* MgIn2SnN4 [I-42m, #121]: DD-r²SCANH with spin-orbit coupling calculated band gap 1.48 eV
* FeB-type MnB [Pnma, #62], double counting: fixed, kelvin: 600: r²SCAN+DMFT at 600 K with a fixed double counting magnetic ions' share of the states at the poorer edge of the gap by DMFT, taken as 0 if there is no gap or a wide band sets it 0.00 %